Calculations on V4Nb3 (I4/mmm, tetragonal) with HSE06 yield a minimum optical phonon frequency ω_min at the Γ point (imaginary modes negative) of -54.43 1/cm. Calculations on Ga3AlAs2Sb2 (P3m1, trigonal) (-3% biaxial strain in the (11-20) plane) with PET-MAD-S 1.6 (machine-learned potential) yield a minimum optical phonon frequency ω_min at the Γ point (imaginary modes negative) of 40.60 1/cm.